Q: What does EAM (force field) give for Cu₅Pt₂Co₂ in Imm2?
A: The vt (polycrystal) is 2.054 km s⁻¹ and the Debye characteristic temperature from elastic data is 302.2 K.

Task: estimate the PBEsol result for ZnPdLaGe₂ in I-4m2.
Answer: C33 171.3 GPa, C44 45.36 GPa, Hill-averaged Poisson ratio 0.304, polycrystalline P-wave velocity 4.563 km s⁻¹, vt (polycrystal) 2.421 km s⁻¹ and Debye characteristic temperature from elastic data 302.9 K

Task: estimate the HSE06 result for the Va_N× defect (next to 1 Mo and 3 Nb) in Al₃MoNb₂N₆ in P3m1 (48-atom cell) (remark: doubtful: the cells may differ in a second way, such as a distortion that only some of them made, so their differences needn't come from the stated change).
Answer: mean density of states in a window of roughly ±0.4 eV centred on EF 0.216 states/eV per atom

Task: estimate the HSE06 result for the Va_O× defect (site 3 of 9) in Al₂O₃ (aluminium oxide) in Pm (30-atom cell).
Answer: theoretical maximum bandgap in the neighbourhood of the Fermi energy 4.050 eV and theoretical occupied-unoccupied gap 4.050 eV
As measured, undoped Al2O3 (phase not stated) has a band gap of 8.8 eV.

Q: What does HSE06 give for the Oᵢ× defect in V₂SrBa₂O₈ in R-3m (26-atom cell)?
A: The theoretical maximum bandgap in the neighbourhood of the Fermi energy is 2.386 eV, the theoretical occupied-unoccupied gap is 2.065 eV, the net spin magnetic moment per cell is 2 μB and the largest local magnetic moment (spin contribution) is 1.222 μB.

Task: estimate the r2SCAN result for PbCs₂Cl₂Br₂ (100) in I4/mmm (8.4 Å film).
Answer: electron affinity 2.37 eV

Q: What does LDA+U give for ilmenite-type nickel titanium oxide (11-20) (5.0 Å film) (remark: not the ground state)?
A: The total magnetic moment per atom is 0.40 μ_B/atom.

Q: What does LDA give for Se substituting for Te in SrAg2Te2 in I4/mmm (1 in 18) (remark: doubtful: it includes the strain energy of another functional's geometry)?
A: The substitutional energy is -0.31 eV.